DFT results

formula & symmetry & method & density of states at the Fermi energy [per eV per atom] \\
\hline
orthorhombic MoPdPt & Pnma, No. 62 & r2SCAN & 0.65 \\
orthorhombic La$_3$NiGa$_2$ & Pnma, No. 62 & r2SCAN & 0.72 \\
FeBi2 & I4/mcm & r2SCAN & 0.51 \\
tetragonal LaNi$_2$B$_2$C & I4/mmm, No. 139 & r2SCAN & 0.36 \\
orthorhombic Sr$_4$Pt$_3$Ag & Pmm2, No. 25 & r2SCAN & 0.27 \\
rhombohedral Rb$_2$TaPo$_3$O$_{12}$ & R-3m, No. 166 & r2SCAN & 0.18 \\
Na3ThPu2Se6 & C2/m & r²SCAN+rVV10 & 0.69 \\
orthorhombic Ti$_{11}$CuP$_8$ & Pbam, No. 55 & r2SCAN & 0.62 \\